Computed values

LaMnTiGe2 (I-4m2) by DFT (PBEsol) => magnetic moment per atom 0.32 μB per atom
PdCo₃SiGe₃ (Cm, monoclinic), -1.6% biaxial strain in the (100) plane by r2SCAN meta-GGA => maximum distance from Co to its first-shell neighbors 2.821 angstrom, out-of-plane strain ε_⊥ for the (100) orientation 1.929 %
Ag4Ni4Bi (I4/mmm), on the lattice of Ag4Cd4Bi by DFT (PBEsol) => N(E) within ~0.2 eV of E_F 1.184 states/eV per atom, spin polarisation near the Fermi level -63.01 %, highest spin magnetic moment among all atomic sites 0.649 μ_B
ordered CdSnAs₀.₅Sb₁.₅ (C2, monoclinic) by WC (remark: doubtful: it includes the strain energy of another functional's geometry) => formation energy -0.01 eV atom⁻¹
Hf₂Ir₂Co₂InSi (P-4m2, tetragonal) by DFT (PBEsol) => calculated E_gap 0.00 eV
titanium molybdenum germanide Ti₂MoGe₂ (P4/mbm, tetragonal) by PET-OMAD-S (machine-learned potential) => formation energy -0.64 eV atom⁻¹
indium gallium aluminum phosphide InGa₂Al₃P₆ (R3, rhombohedral), on the lattice of InGa2Al3As6 by DFT-LDA => calculated E_g^dir 1.126 eV
MgAg₂SiSe₄ (I-42m, tetragonal) by CAM-B3LYP => calculated E_gap 4.43 eV
cadmium manganese selenide CdMnSe₂ (Cm, monoclinic), +1.6% biaxial strain in the (001) plane, other dimensions held by mBJ => magnetic moment per atom 0.00 μB per atom
MgCd2Zn3S6 (P3m1), P3m1 order with 14% unlike pairs by DFT (PBEsol) => cell volume per atom 21.5 Å^3/atom
In2Ga2P3As (Pm) by r2SCAN meta-GGA => a-axis length 7.007 angstrom, unit cell dimension b 4.048 angstrom, c lattice constant 7.049 angstrom, crystal density 4.724 g/cm3, average nearest-neighbour interatomic distance 2.435 angstrom, conventional unit cell angle β 109.3 °
magnesium zinc mercury sulfide MgZn₃Hg₂S₆ (P1, triclinic) by DFT (PBEsol) (remark: doubtful) => one-third of the trace of the high-frequency dielectric tensor 6.633, static refractive index n(0) averaged over directions 2.575
scandium manganese platinum germanide Sc₃Mn₂PtGe₃ (Amm2, orthorhombic), spins ferromagnetic by r2SCAN meta-GGA => a-axis length 3.989 angstrom, unit cell dimension b 11.75 angstrom, c lattice constant 6.650 angstrom, crystal density 7.010 g/cm3, average nearest-neighbour interatomic distance 2.651 angstrom
K₄OBr₂ (I4/mmm, tetragonal), +3% uniaxial strain along [110], other dimensions held by GLLB-SC => calculated E_gap 4.43 eV
Sr-Au-Ga compound SrAuGa₆ (P4/mmm, tetragonal) by MACE-MPA-0 (machine-learned potential) (remark: without LO-TO splitting) => highest phonon wavenumber at q = 0 (without LO–TO splitting) 206 cm⁻¹
AgBC4N4 (P-43m), +1.6% uniaxial strain along [001] by DFT (PBEsol) (remark: doubtful) => hole effective mass m_h* harmonically averaged over directions 3.851 m₀